First-principles data

crystal & symmetry & case & theory & vacuum work function [eV] \\
\hline
niobium vanadium oxide Nb$_{3}$VO$_{8}$ & Cm & (1 0 0) surface, outermost layer half a plane of O, subsurface Nb & r²SCAN & 3.87 \\
rock-salt yttrium monotelluride(1 1 1) surface & - & outermost layer Y, subsurface Te & r²SCAN+rVV10 & 3.67 \\
MgAu2Ga & P63/mmc & (10-12) surface, ending in 2 Au over MgAu & r²SCAN & 4.59 \\
Ta3Mo5 & Immm & (001) surface, ending in Mo over Mo & r²SCAN & 4.51 \\
Sc3AgAl3Si2 & P-62m & (11-21) surface, ending in AgAl over Sc & r²SCAN & 4.33 \\
La2Au3Ga4Al & P-4m2 & (001) surface, ending in half a plane of La over Ga & r²SCAN & 2.53 \\
barium nickel phosphide BaNi$_{9}$P$_{5}$ & P6$_{3}$/mmc & (10$\bar{1}$1) surface, outermost layer Ni, subsurface 2 Ni & r²SCAN & 4.30 \\
Ba2Bi & I4/mmm & (101) surface, ending in Ba over Bi & r²SCAN+rVV10 & 2.23 \\
Y6Co2Zn & Immm & (011) surface, ending in half a plane of Zn over Y & r²SCAN & 3.05 \\
zirconium iron silicide ZrFe$_{2}$Si$_{2}$ & I4/mmm & (1 0 1) surface, outermost layer Si, subsurface Fe & r²SCAN & 4.54 \\
SrIr2GaSi & P4/nmm & (001) surface, ending in half a plane of Sr over Ir & r²SCAN & 2.61 \\
Ba4Mn3ScO12 & R-3m & (01-12) surface, ending in Ba over 2 O & r²SCAN & 5.05 \\
Mg-Pd-Au compound Mg$_{4}$Pd$_{3}$Au & R$\bar{3}$m & (0001) surface, outermost layer Mg, subsurface Pd and Mg & r²SCAN & 3.40 \\
Ru2TiGe & Fm-3m & (100) surface, ending in TiGe over 2 Ru & r²SCAN & 3.61 \\
barium palladium silicide BaPdSi$_{3}$ & I4mm & (1 0 1) surface, outermost layer Si, subsurface Pd & r²SCAN & 4.87 \\
hexagonal zirconium(II) oxide(11$\bar{2}$0) surface & P$\bar{6}$2m & outermost layer 3 Zr, subsurface O & r²SCAN & 3.78 \\